- Si, pair made of a substitutional Ge impurity and a substitutional Te impurity, net spin 1 μB at charge +1 and 0 μB at charge 0: HSE06 (remark: depends on the cell's size; such barriers missed their lab check, and real ones can be far lower) Marcus barrier for electron capture in charge state +1 0.19 eV